Calculated properties

crystal  symmetry  functional  unscreened intraband plasma energy [eV]  lowest bare plasma energy over all polarisations [eV]  position of the lowest plasmon resonance [eV]  quasi-static Q_LSPR (−ε_1/ε_2) at 633 nm  α_s (opaque sample) [%]  luminous transmittance T_lum for a 10 nm thin film [%]
Ru5Al6  Immm  r2SCAN  4.28  3.66  21.64  0.21  41  29